crystal & space group & system & functional & work function [eV] \\
\hline
niobium sulfide NbS₂ & C2/m, #12 & (201̄) face & r2SCAN+rVV10 & 5.59 \\